DFT results

HSE06 on r²SCAN geometries run on SiGe (F-43m) with Bi on 6.25% of the Si sites (1.5×10²¹ cm⁻³), ordered alloy, periodic array of neutral dopants, at the undoped r2SCAN lattice, no spin-orbit coupling (remark: not checked against measurements) finished: shift of the valence band edge on doping (aligned at the host's cores) = -0.045 eV, spectral weight kept by the valence band edge = 96 %, share of the valence band edge on Bi = 5.8 %, shift of the conduction band edge on doping (aligned at the host's cores) = -0.185 eV, spectral weight kept by the conduction band edge = 87 %, share of the conduction band edge on Bi = 9.3 %
r²SCAN on r²SCAN+rVV10 geometries run on clean Cu(111) surface, C atom (in CH3; bonded to 3 H, and to 3 Cu of the surface; one of 2 alike) of reacted InMe3 (split into CH3In (on Cu) and 2 × CH3 (on Cu)), coverage 1.14 per nm² (remark: other products may be lower) finished: Bader charge of C (ground state) = -0.41 e, Bader charge of C (with the core hole, counting its charge) = -1.20 e, adsorbate's gain of Bader electrons with the core hole (which overstates the charge transfer) = 0.67
r²SCAN + spin-orbit coupling + Boltzmann transport with a constant mean free path run on ReBiO4 (#63), r2SCAN structure, axes a < c < b (remark: the same calculation in r2SCAN missed its lab check; the mean Hall coefficient's sign depends on the scattering that is assumed; so anisotropic that a polycrystal's value can lie far from the mean; numerically unsure, as it hardly conducts in one direction) finished: ordinary weak-field Hall coefficient at 295 K (negative if electron-like) (field along a) = 14.9 ×10⁻¹⁰ m³/C, ordinary weak-field Hall coefficient at 295 K (negative if electron-like) (field along b) = 0.061 ×10⁻¹⁰ m³/C, ordinary weak-field Hall coefficient at 295 K (negative if electron-like) (field along c) = -3.60 ×10⁻¹⁰ m³/C, ordinary weak-field Hall coefficient at 295 K (negative if electron-like) (averaged over directions) = 3.78 ×10⁻¹⁰ m³/C
RPBE run on Ta-doped Co(0001) with 0.25 ML Ta substituted in the surface layer (remark: the added element's arrangement is assumed) finished: d-band centre of top-layer Co relative to the Fermi level = -1.30 eV, d-band centre of top-layer Ta relative to the Fermi level = 0.14 eV
HSE06 hybrid DFT run on wurtzite Al0.83Sc0.17N containing 8.33 at.% yttrium relative to total cations, stress-free, one quasi-random Al36Sc8Y4N48 cell (remark: the same calculation in r2SCAN+rVV10 missed its lab check) finished: optical permittivity perpendicular to c = 4.65, optical permittivity along c = 4.83
HSE06-D3(BJ)//r²SCAN+rVV10 run on bulk ZnCl2 (Pna21), etch reaction ZnCl2(s) + pyridine(g) → ZnCl2(py)(g) (py = pyridine) (remark: only r2SCAN+rVV10 has a lab check's verdict) finished: overall reaction energy per atom removed = 0.47 eV
HSE06-D3(BJ)//r²SCAN+rVV10 run on bare alpha-Al2O3(0001), ligand transfer O* + MoF6 → O-MoF5* + F*, which hands F to a top Al atom (originally bonded to 3 O), 1.37 nm² cell (remark: not checked against measurements; other bonds change too) finished: reaction energy (from the separated reactants to the product) = -4.28 eV
optB88-vdW//rev-vdW-DF2 run on CH3C(CH)OH on Ru(0001) (remark: the same calculation in rev-vdW-DF2 missed its lab check) finished: formation energy (against CH4(g), H2O(g) and H2(g)) = 2.07 eV
rev-vdW-DF2 run on atomic I adsorbed on Co/Si-terminated CoSi(100) precovered with 7.7 O per nm², 1.17 nm² cell (remark: this method missed its lab check on clean surfaces; the surface itself rearranges; the layer rearranges into a lower form than its reference; the layer has a lower arrangement that the search missed) finished: adsorption energy (negative if bound) = -2.65 eV, change in adsorption energy from the clean surface (positive if weaker) = 0.05 eV
LAK ΔSCF on r²SCAN geometries run on amorphous ternary oxide containing gallium and zinc in a mole ratio of 5 to 1, O atom (neighbours Ga at 1.85 Å (which has 4 O), Ga at 1.88 Å (3 O), Zn at 2.18 Å (5 O); 2.71 Å from the defect) at an O vacancy (charge 0; the missing O was bonded to 3 Ga; nearest metals Ga at 1.5 Å, Ga at 1.9 Å, Ga at 2.5 Å, Ga at 3.1 Å and Ga at 3.5 Å) (remark: not checked against measurements; a learned potential made the glass) finished: core-level O 1s binding-energy shift (relative to its element's mean in the defect-free film) = -0.40 eV
rev-vdW-DF2//r²SCAN+rVV10 run on SiCl4 on AlN(10-10) with every top Al capped by one OH and every top N capped by one H, coverage 1.08 per nm², reacted: split into SiCl3 (on O) and Cl (unbound), 1 Si-Cl bond opened (remark: not checked against measurements; the surface is metastable, as it has a lower form; other products may be lower) finished: reactive adsorption energy from the gas (negative if exothermic) = -1.30 eV
transition-state theory on ωB97M-V//r²SCAN+rVV10 run on amorphous SiO2 with 4.1 OH per nm², reaction Si(OH)(OtBu)3 → C12H27O4Si* + H* (by O-H scission, opening one of the surface's Si-O bonds; Si(OH)(OtBu)3 = tris(tert-butoxy)(hydroxy)silane), 1.45 nm² cell, gas at 10 Pa (remark: r2SCAN+rVV10 missed its lab check on sticking probabilities; one patch of a glass that a learned potential made; the product can fall back, so it assumes a further step that takes 1 s; the slab has a lower form) finished: log10 of the net rate per site in s⁻¹, ignoring competing reactions (150 °C) = -1.9, log10 of the net rate per site in s⁻¹, ignoring competing reactions (250 °C) = -1.3, log10 of the net rate per site in s⁻¹, ignoring competing reactions (350 °C) = -3.6, log10 of the net rate per site in s⁻¹, ignoring competing reactions (450 °C) = -5.4
r²SCAN + spin-orbit coupling run on RhSc3C4 (#12), r2SCAN structure, axes c < a < b finished: product ρλ of resistivity and mean free path (constant mean free path, from the conductivity's mean over directions) = 41.3 ×10⁻¹⁶ Ω m²
PBEsol ΔSCF on r²SCAN geometries run on O-enriched TiN(001)/monoclinic HfO2(010)/TiN(001) heterostructure (O excess of 7.5 nm⁻²), Hf atom (bonded to 7 O at 2.04 to 2.38 Å; 2.1 Å from the defect's centre; 3.2 Å into the monoclinic HfO2(010) from the electrode's outer plane) at an O vacancy (2.1 Å into the monoclinic HfO2(010) from the electrode's outer plane) in a stack (remark: atoms' shifts narrowly missed their lab check; one small model of the interface; includes a wider rearrangement of the stack; the shift's zero is unsure by a few tenths of an eV; the frozen core made Hf's shifts 21% too large in test molecules) finished: core-level Hf 4f binding-energy shift (relative to the mean line 3 to 5.5 Å from the metal in the monoclinic HfO2(010) without the defect) = 0.37 eV, initial-state part of the Hf 4f shift (relative to the mean line 3 to 5.5 Å from the metal in the monoclinic HfO2(010) without the defect) = 0.46 eV, final-state (screening) part of the Hf 4f shift (relative to the mean line 3 to 5.5 Å from the metal in the monoclinic HfO2(010) without the defect) = -0.09 eV
r²SCAN+rVV10//rev-vdW-DF2 run on reaction of adsorbed Al(CH3)2 with adsorbed MoF5 to form adsorbed Al(CH3)2F and MoF4 on Mo(110) (remark: the same calculation in rev-vdW-DF2 missed its lab check; only an estimate, as no saddle converged; the top lies below the separated reactants or products) finished: activation barrier from the separately adsorbed reactants = -0.02 eV
transition-state theory on optB88-vdW//r²SCAN+rVV10 run on amorphous InGaZnO4 with 6.9 OH/nm², reaction [C6H6N]* + Hf(NMe2)4 → NMe2* + [C6H6N]Hf(NMe2)3 (Hf(NMe2)4 = tetrakis(dimethylamido)hafnium) at a full inhibitor layer of aniline (bound by aniline + OH* → C6H6N* + H2O; 4.3 per nm²), less one molecule per cell,, 1.16 nm² cell, gas at 10 Pa (remark: not checked against measurements; may be too low, as electrons probably enter the slab's coarsely sampled conduction band; one patch of a glass that a learned potential made; the slab has a lower form; with estimated vibrations) finished: log10 of the net rate per site in s⁻¹, ignoring competing reactions (150 °C) = -23.4, log10 of the net rate per site in s⁻¹, ignoring competing reactions (250 °C) = -20.1, log10 of the net rate per site in s⁻¹, ignoring competing reactions (350 °C) = -17.9
r2SCAN meta-GGA run on Os (P63/mmc), P on Os's site at the I2 stacking fault on (0001) (remark: this method missed its lab check; the reference site may not be converged; a lower structure may be missing) finished: change in the fault energy per 1% of sites (estimated for a dilute random solution) = -38.6 mJ/m²
HSE06 hybrid DFT run on monoclinic HfO2 (P21/c), La on Hf's site, net spin 3 μB at charge +2 and 2 μB at charge +1 (remark: the same atoms are lower as another defect) finished: mass-weighted displacement ΔQ between the charge states (+2/+1) = 3.25 amu^½ Å, largest displacement of an atom between the charge states (+2/+1) = 0.14 Å
rev-vdW-DF2 run on clean Si0.75Ge0.25(001)-2×1, band of the antisymmetric Ge-H stretch of GeH3 bonded to Si (one mode per cell) at the reacting site after the step GeH4(g) → GeH3* + H* (at the two atoms of one dimer (bare Si and bare Si)), 2.4 nm² cell (remark: not checked against measurements; the product may have lower forms) finished: infrared intensity (per cell, field normal to the surface) = 0.1 km/mol
ωB97M-V//ωB97X-D3(BJ) run on process Pd(O2CH)2(g) + e⁻ → Pd(O2CH)(g) + O2CH⁺(g, rearranged) + 2e⁻ (remark: not checked against measurements) finished: thermochemical threshold energy at 0 K = 10.71 eV
rev-vdW-DF2 run on elementary step WF3* + * → WF2* + F* on W(110) (remark: this method missed its lab check) finished: activation barrier from the adsorbed reactant = 0.67 eV
DD-r²SCAN run on diamond cubic Si, Pt_Si-H_i, net spin 1 μB at charge 0 and 0 μB at charge -1 (remark: the spin is unsure; such barriers missed their lab check, and real ones can be far lower) finished: Marcus capture barrier (hole capture at charge -1) = 0.61 eV
ωB97M-V//ωB97X-D3(BJ) run on gas-phase ion-pair formation e⁻ + InMe2(dmae) → InMe2⁻ + dmae⁺ (rearranged) + e⁻, dmae: 2-dimethylaminoethoxo (remark: not checked against measurements) finished: thermochemical threshold energy at 0 K = 7.69 eV
DFT (PBEsol) run on L11 CuPt, r2SCAN structure finished: mean Fermi velocity = 8.11 ×10⁵ m/s